Al5C3N (P63/mmc), V_N center by HSE06 hybrid DFT (remark: further charges may be stable) -> E(+/0) - E_VBM 2.30 eV, E_CBM - E(+/0) 0.02 eV
ILaO9V2 (Pbcm), O_i center by r²SCAN with HSE06 band edges (remark: further charges may be stable) -> E(4+/2+) - E_VBM 1.02 eV, E_CBM - E(4+/2+) 2.93 eV, E(2+/0) - E_VBM 1.07 eV, E_CBM - E(2+/0) 2.88 eV, E(0/2-) - E_VBM 2.76 eV, E_CBM - E(0/2-) 1.19 eV
fergusonite holmium tantalate (C2/c), Zr_Ho center by HSE06 hybrid DFT (remark: 4f levels left out) -> E(+/0) - E_VBM 5.04 eV, E_CBM - E(+/0) 0.68 eV, E(0/-) - E_VBM 5.36 eV, E_CBM - E(0/-) 0.36 eV
Cu2Se3Si (Cc), Cu_Si center by r²SCAN with HSE06 band edges (remark: further charges may be stable) -> E(0/-) - E_VBM 0.24 eV, E_CBM - E(0/-) 1.16 eV
monoclinic HfO2 (P21/c), Al on Hf's site by HSE06 hybrid DFT -> E(0/-) - E_VBM 0.84 eV, E_CBM - E(0/-) 4.85 eV
alpha-alumina (R-3c), Cl_O-Mg_Al associate by PBE0 (remark: Cl_O–Mg_Al(-2) has rearranged away from the named sites; the host may rearrange around Cl_O–Mg_Al(-2); at or just beyond a band edge in HSE06) -> E(0/2-) - E_VBM 8.61 eV, E_CBM - E(0/2-) 0.25 eV
RuSe2 (Pa-3), F on Se's site by HSE06 hybrid DFT -> E(+/0) - E_VBM 0.86 eV, E_CBM - E(+/0) 0.40 eV
Ba3O9Sc4 (R-3m), V_Ba center, 6c site (0, 0, 0.42) by r²SCAN with HSE06 band edges -> E(-/2-) - E_VBM 0.69 eV, E_CBM - E(-/2-) 4.26 eV
lanthanum disilicate (P1), La_i center by HSE06 hybrid DFT -> E(3+/2+) - E_VBM 4.59 eV, E_CBM - E(3+/2+) 1.57 eV
defect chalcopyrite Al2CdTe4, Al_i center by r²SCAN+rVV10 with HSE06 band edges (remark: further charges may be stable) -> E(3+/2+) - E_VBM 1.41 eV, E_CBM - E(3+/2+) 1.17 eV, E(2+/+) - E_VBM 1.58 eV, E_CBM - E(2+/+) 1.00 eV, E(+/0) - E_VBM 2.54 eV, E_CBM - E(+/0) 0.04 eV
cubic tin dioxide (Pa-3), V_O center by DD-RSH-CAM (remark: further charges may be stable) -> E(2+/+) - E_VBM 3.40 eV, E_CBM - E(2+/+) 0.02 eV, E(+/0) - E_VBM 3.42 eV, E_CBM - E(+/0) 0.00 eV
CdZn4Se5 (R3m), Li on Zn's site, site 3a at 0 0 0.4 by r²SCAN with HSE06 band edges -> E(0/-) - E_VBM 0.12 eV, E_CBM - E(0/-) 1.79 eV
O6SnTi2 (P-31m), H_i center by r²SCAN with HSE06 band edges -> E(+/0) - E_VBM 3.47 eV, E_CBM - E(+/0) 0.01 eV
BaSb2Se4 (P21/c), Sb on Ba's site, site 4e at 0.34 0.7 0.9 by HSE06 hybrid DFT (remark: further charges may be stable) -> E(+/0) - E_VBM 1.42 eV, E_CBM - E(+/0) 0.22 eV
2H-tungsten diselenide, Ru_W center by DD-RSH-CAM -> E(+/0) - E_VBM 0.49 eV, E_CBM - E(+/0) 1.03 eV, E(0/-) - E_VBM 1.35 eV, E_CBM - E(0/-) 0.17 eV
3C-SiC (F-43m), Ni on Si's site by r²SCAN with HSE06 band edges -> E(2+/+) - E_VBM 0.47 eV, E_CBM - E(2+/+) 1.76 eV, E(+/0) - E_VBM 0.91 eV, E_CBM - E(+/0) 1.32 eV, E(0/-) - E_VBM 1.35 eV, E_CBM - E(0/-) 0.88 eV